Computed values

Calculations on Ag on Si's site next to interstitial H in diamond cubic Si (Fd-3m) (charge +1, spin 1/2, about C1 symmetry, nucleus: Si with 3 Si at 2.32 to 2.35 Å and 1 Ag at 2.52 Å, with the most spin) with DD-PBE0 on HSE06 geometries yield an atomic spin population (Voronoi partitioning) of 0.268 electrons.